Within DFT-r2SCAN, LiScAgIn in F-43m, cubic is found to have an interband ε2 (3 eV) of 17 and an interband ε2 (5 eV) of 9.3.

Within DFT-r2SCAN, the Mössbauer hyperfine parameters of 193Ir in Y2Ir3AuSi4 in P-4m2, tetragonal is found to have a mean isomer shift against Ir metal of 0.78 mm/s.